DFT results

With HSE06 on r2SCAN geometries, we obtain for the Te recoil in Sb2Te3 (quintuple-layer tetradymite, 6 bonded Sb, 140 atoms at 0 K with the r2SCAN+rVV10 lattice, PKA direction roughly 3° from [0001], 48° from pointing at a bonded neighbour, its line passing 2.4 Å from the Sb atom 2.1 Å ahead, a single 10.9 eV recoil event) (remark: not checked against measurements) a maximum potential energy along the trajectory relative to the perfect crystal of 8.90 eV.
Calculations on a recoiling B atom in BN (space group F-43m) (bonded to 4 N, 184-atom cell at 0 K, kicked about 3° off [110], 38° from pointing at a bonded neighbour, on a line that passes 0.1 Å from the B atom 2.5 Å ahead, one trajectory after a recoil of 27.1 eV) with RPBE on r2SCAN geometries (remark: not checked against measurements) yield a maximum potential energy along the trajectory relative to the perfect crystal of 22.08 eV.
Calculations on a recoiling N atom in GaN (space group P63mc) (wurtzite structure, bonded to 4 Ga, 192-atom cell at 0 K, kicked about 3° off [000-1], 3° from pointing at a bonded neighbour, on a line that passes 0.1 Å from the Ga atom 1.9 Å ahead, one trajectory after a recoil of 74 eV) with r2SCAN molecular dynamics (remark: the pseudopotentials are a few % off in the closest collision) yield a potential energy relative to the perfect crystal at 26.28 fs of 27.16 eV, a potential energy relative to the perfect crystal at 38.68 fs of 32.26 eV, a potential energy relative to the perfect crystal at 57.78 fs of 42.60 eV, a potential energy relative to the perfect crystal at 87.9 fs of 51.10 eV, a potential energy relative to the perfect crystal at 131.81 fs of 47.10 eV and a potential energy relative to the perfect crystal at 194.32 fs of 32.36 eV.
With r2SCAN molecular dynamics, we obtain for the N recoil in Si3N4 (β-Si3N4, PKA on a threefold axis and bonded to 3 Si, 182-atom supercell, 0 K, recoil direction ~3° from [10-10], 6° from the direction to a bonded neighbor, impact parameter 0.2 Å with the Si atom 1.7 Å ahead, single trajectory, recoil energy 46.9 eV) a potential energy relative to the perfect crystal at 26.35 fs of 24.73 eV, a potential energy relative to the perfect crystal at 39.68 fs of 32.34 eV, a potential energy relative to the perfect crystal at 59.2 fs of 35.73 eV, a potential energy relative to the perfect crystal at 88.4 fs of 30.76 eV, a potential energy relative to the perfect crystal at 129.92 fs of 25.47 eV and a potential energy relative to the perfect crystal at 194.41 fs of 22.96 eV.
Calculations on the S recoil in molybdenum sulfide MoS2 (2H, 3-fold Mo-coordinated PKA, 150 atoms, T = 0 K, r2SCAN+rVV10 lattice constants, PKA direction [0.8 -1 0.2 -0.14] at 60° to a bond, impact parameter 1.4 Å on the S atom 2.8 Å ahead, one run, E_PKA = 13.1 eV) with r2SCAN molecular dynamics yield a potential energy relative to the perfect crystal at 39.86 fs of 7.26 eV, a potential energy relative to the perfect crystal at 58.88 fs of 9.80 eV, a potential energy relative to the perfect crystal at 89.54 fs of 10.27 eV, a potential energy relative to the perfect crystal at 132.98 fs of 8.55 eV, a potential energy relative to the perfect crystal at 198.81 fs of 9.79 eV and a potential energy relative to the perfect crystal at 294.36 fs of 8.78 eV.
With HSE06 on r2SCAN geometries, we obtain for a recoiling Al atom in AlAs (space group F-43m) (bonded to 4 As, 144-atom cell at 0 K, kicked about 3° off [111], 3° from pointing at a bonded neighbour, on a line that passes 0.1 Å from the As atom 2.5 Å ahead, one trajectory after a recoil of 24.8 eV) (remark: not checked against measurements) a maximum potential energy along the trajectory relative to the perfect crystal of 20.29 eV.
Calculations on the Sb recoil in aluminum antimonide AlSb (space group No. 216) (PKA coordinated by 4 Al, 144-atom supercell, 0 K, recoil direction [0.32 -0.48 1], 26° from the direction to a bonded neighbor, impact parameter 1.2 Å with the Al atom 2.4 Å ahead, single trajectory, PKA energy 14.3 eV) with RPBE on r2SCAN geometries (remark: not checked against measurements) yield a maximum potential energy along the trajectory relative to the perfect crystal of 10.01 eV.
Calculations on a recoiling As atom in InGaAs2 (CuAu-ordered zinc blende structure, bonded to 2 Ga and 2 In, 144-atom cell at 0 K, kicked along [1 -0.15 -0.7], 42° from pointing at a bonded neighbour, on a line that passes 1.1 Å from the As atom 4.2 Å ahead, one trajectory after a recoil of 15.7 eV) with HSE06 on r2SCAN geometries (remark: not checked against measurements) yield a maximum potential energy along the trajectory relative to the perfect crystal of 12.56 eV.
Calculations on a recoiling W atom in WS2 (2H polytype, bonded to 6 S, 150-atom cell at 0 K, at r2SCAN+rVV10's lattice, kicked about 3° off [0001], 48° from pointing at a bonded neighbour, on a line that passes 0.2 Å from the S atom 4.7 Å ahead, one trajectory after a recoil of 15.7 eV) with r2SCAN molecular dynamics yield a potential energy relative to the perfect crystal at 10.93 fs of 2.40 eV, a potential energy relative to the perfect crystal at 13.96 fs of 3.41 eV, a potential energy relative to the perfect crystal at 20.58 fs of 4.84 eV, a potential energy relative to the perfect crystal at 28.28 fs of 5.59 eV, a potential energy relative to the perfect crystal at 45.9 fs of 9.57 eV and a potential energy relative to the perfect crystal at 61.82 fs of 11.58 eV.
With RPBE on r2SCAN geometries, we obtain for a recoiling C atom in SiC (space group P63mc) (4H polytype, on one of the polytype's inequivalent sites, bonded to 4 Si, 192-atom cell at 0 K, kicked about 3° off [000-1], 3° from pointing at a bonded neighbour, on a line that passes 0.1 Å from the Si atom 1.9 Å ahead, one trajectory after a recoil of 97.2 eV) (remark: not checked against measurements) a maximum potential energy along the trajectory relative to the perfect crystal of 67.49 eV.
With PBEsol on r2SCAN geometries, we obtain for the Ga recoil in gallium phosphide GaP (space group No. 216) (PKA coordinated by 4 P, 144-atom supercell, 0 K, recoil direction [-1 -0.72 0.65], 11° from the direction to a bonded neighbor, impact parameter 0.5 Å with the P atom 2.3 Å ahead, single trajectory, PKA energy 17.2 eV) (remark: not checked against measurements) a maximum potential energy along the trajectory relative to the perfect crystal of 13.00 eV.
With r²SCAN, we obtain for the Si recoil in Si2N2O (sinoite structure with axes ordered c < b < a, struck atom with 3 N and 1 O neighbours, 200-atom supercell at 0 K, kicked along [0.4 -1 0.14], 32° from pointing at a bonded neighbour, on a path that misses the Si atom 3.0 Å ahead by 0.5 Å, one trajectory after a 56.3 eV recoil) (remark: not checked against measurements) a maximum potential energy along the trajectory relative to the perfect crystal of 43.69 eV.
With r2SCAN molecular dynamics, we obtain for the Si recoil in SiGe (space group No. 216) (PKA coordinated by 4 Ge, 144-atom supercell, 0 K, recoil direction [-1 0.15 0.55], 46° from the direction to a bonded neighbor, impact parameter 1.1 Å with the Ge atom 4.5 Å ahead, single trajectory, PKA energy 29.7 eV) a potential energy relative to the perfect crystal at 37.41 fs of 10.26 eV, a potential energy relative to the perfect crystal at 56.52 fs of 15.73 eV, a potential energy relative to the perfect crystal at 82.46 fs of 18.23 eV, a potential energy relative to the perfect crystal at 125.42 fs of 23.75 eV, a potential energy relative to the perfect crystal at 185.04 fs of 22.45 eV and a potential energy relative to the perfect crystal at 279.22 fs of 17.80 eV.
With r2SCAN molecular dynamics, we obtain for the O recoil in indium gallium zinc oxide InGaZnO4 (layered, Ga/Zn-ordered structure, axes b < a < c, bonded to 3 In and 1 Zn, 182-atom cell at 0 K, kicked along [0.54 -0.85 1], 38° from pointing at a bonded neighbour, on a line that passes 0.7 Å from the O atom 4.7 Å ahead, one trajectory after a recoil of 18.8 eV) (remark: may be off, as a trajectory didn't conserve energy well) a potential energy relative to the perfect crystal at 314.1 fs of 10.67 eV and a potential energy relative to the perfect crystal at 467.85 fs of 9.57 eV.
With HSE06 on r2SCAN geometries, we obtain for the Ga recoil in gallium antimonide GaSb (space group No. 216) (one 7.57 eV recoil event along [0.27 -0.77 1] in a 144-atom cell at 0 K, 4-fold coordinated by Sb, launched 48° from the vector to a bonded neighbour, initial line of flight passing 1.1 Å from the Ga atom 4.2 Å ahead) (remark: not checked against measurements) a maximum potential energy along the trajectory relative to the perfect crystal of 7.04 eV.
Calculations on the Se recoil in tungsten selenide WSe2 (2H, 3-fold W-coordinated PKA, 150 atoms, T = 0 K, r2SCAN+rVV10 lattice constants, PKA direction [-0.11 -0.89 1 -0.55] at 104° to a bond, impact parameter 1.2 Å on the Se atom 4.9 Å ahead, one run, E_PKA = 11.9 eV) with HSE06 on r2SCAN geometries (remark: not checked against measurements; may be off, as a trajectory didn't conserve energy well) yield a maximum potential energy along the trajectory relative to the perfect crystal of 10.29 eV.
Calculations on a recoiling O atom in HfO2 (monoclinic baddeleyite structure, axes a < b < c, β = 99°, bonded to 3 Hf, 192-atom cell at 0 K, kicked along [0.56 1 0.7], 55° from pointing at a bonded neighbour, on a line that passes 0.8 Å from the O atom 2.7 Å ahead, one trajectory after a recoil of 35.7 eV) with r2SCAN molecular dynamics yield a potential energy relative to the perfect crystal at 27.45 fs of 19.48 eV, a potential energy relative to the perfect crystal at 41.53 fs of 21.21 eV, a potential energy relative to the perfect crystal at 62.5 fs of 23.78 eV, a potential energy relative to the perfect crystal at 93.56 fs of 24.69 eV, a potential energy relative to the perfect crystal at 140.06 fs of 20.01 eV and a potential energy relative to the perfect crystal at 208.1 fs of 18.83 eV.
With r2SCAN molecular dynamics, we obtain for the F recoil in aluminum fluoride AlF3 (176-atom α-AlF3 supercell at 0 K, 2-fold Al-coordinated recoil atom, direction ≈ [0001] + 3°, 54° to the nearest bond, b = 0.8 Å for the F atom 4.1 Å ahead, one trajectory, T_recoil = 15.7 eV) a potential energy relative to the perfect crystal at 31.26 fs of 8.53 eV, a potential energy relative to the perfect crystal at 46.49 fs of 11.74 eV, a potential energy relative to the perfect crystal at 69.68 fs of 10.47 eV, a potential energy relative to the perfect crystal at 103.62 fs of 10.13 eV and a potential energy relative to the perfect crystal at 152.16 fs of 9.42 eV.